We ran PBEsol on K2CdSnBi2 [P3m1] and found that its calculated band gap is 0.00 eV. When Cu2SiSe3 [Cc] is calculated with OFR2, the calculated band gap is 0.43 eV. We ran GW (G₀W₀@r²SCAN) on Sn3SeS5 [R3] (-0.75% uniaxial deformation along [11-20]) and found that its calculated band gap is 2.29 eV. We ran TASK on SnCd2S4 [I-42m] and found that its calculated band gap is 2.96 eV. When SrGaPO [P3m1] is calculated with TASK, the calculated band gap is 2.84 eV. When SrH2SnO2BrCl [Cm] is calculated with GW (G₀W₀@PBEsol), the calculated band gap is 4.28 eV. We ran HSE06 on AlZnCuTi [Pmmm] (same cell size and shape as TiAuZnAl) and found that its calculated band gap is 0.00 eV. When TiMo3C4 [Cmmm] (same cell size and shape as Nb3TiC4) is calculated with LDA (VWN), the calculated band gap is 0.00 eV. When ilmenite NbLiO3 (biaxial ε∥ = -2%, (11-20) plane) is calculated with HSE06, the calculated band gap is 5.47 eV. As measured, unstrained NbLiO3 (R3c) has an optical gap of 3.9 eV (single crystal). When Sn4RhIr [P4/mmm] is calculated with HSE06, the calculated band gap is 0.00 eV. We ran HSE06 on BiFrN2 [Fd-3m] and found that its calculated band gap is 0.00 eV. We ran mBEEF on Bi2SrS4 [R-3m] and found that its calculated band gap is 1.52 eV. We ran DD-RSH-CAM on CdGaInO4 [R3m] (same cell size and shape as InGaZnO4) and found that its calculated band gap is 3.77 eV. We ran optB86b-vdW on ScZrIn [Cmcm] and found that its calculated band gap is 0.00 eV. We ran HSE06 on Ba4PI4Br [C2/m] and found that its calculated band gap is 2.39 eV. When Li2KSb [Amm2] is calculated with LMBJ (remark: doubtful: the cell's symmetry or starting geometry may have kept it from a lower structure), the calculated band gap is 1.78 eV. When CdAg2SiSeTe3 [Cm] (biaxial ε∥ = -3.6%, (100) plane) is calculated with TASK, the calculated band gap is 1.32 eV. When Al2MgGeN4 [I-42m] (biaxial ε∥ = -1.5%, (100) plane) is calculated with HSE06, the calculated band gap is 4.68 eV. When ordered Ga0.2Al0.8P0.2As0.8 [Imm2] (at 6 gigapascals) is calculated with optB86b-vdW, the calculated band gap is 1.35 eV. We ran HSE06 on ordered Sn0.5Ge0.5 [P3m1] (biaxial ε∥ = +1.5%, (11-20) plane) and found that its calculated band gap is 0.19 eV. When GaCdAsS [R3m] is calculated with TASK, the calculated band gap is 1.69 eV. When CoNbSi [F-43m] is calculated with HLE17, the calculated band gap is 0.76 eV. We ran HSE06 on Si2Sn [P4/nmm] and found that its calculated band gap is 0.00 eV. When KHI2 [I4/mcm] is calculated with PBEsol+D3(BJ), the calculated band gap is 3.88 eV. When AlNiRuTa [F-43m] is calculated with HSE06, the calculated band gap is 0.00 eV. When Sc2ZnAl3 [P63/mmc] is calculated with WC, the calculated band gap is 0.00 eV. We ran HSE06 on MoRuTi2N2 [Imm2] and found that its calculated band gap is 0.00 eV. We ran MS-B86bl on rutile TiO2 [P42/mnm] and found that its calculated band gap is 2.15 eV. In the lab, it shows a band gap of 3.0 eV (rutile, bulk). We ran HISS on ordered InP0.6Sb0.4 [R3m] and found that its calculated band gap is 0.31 eV. We ran PBEsol on AgPtCoSc [Pmmm] and found that its calculated band gap is 0.00 eV. When ordered In0.25Ga0.5Al0.25Sb [Amm2] is calculated with HSE06, the calculated band gap is 0.74 eV. When Cu3AgY2 [P4mm] is calculated with HSE06, the calculated band gap is 0.00 eV.